Computed values

clean (100)-oriented MgO surface, surface Mg atom (bonded to 5 O, and to Cl of the adsorbate; 0.1 Å above the adsorbate-free surface's top heavy atom) beside intact adsorbed AlMe2Cl, adsorbed at an areal density of 0.71/nm² by r2SCAN+rVV10 -> shortest bond length Mg-O 2.03 Å, longest bond length Mg-O 2.24 Å, bond length Mg-Cl (to the adsorbate) 2.57 Å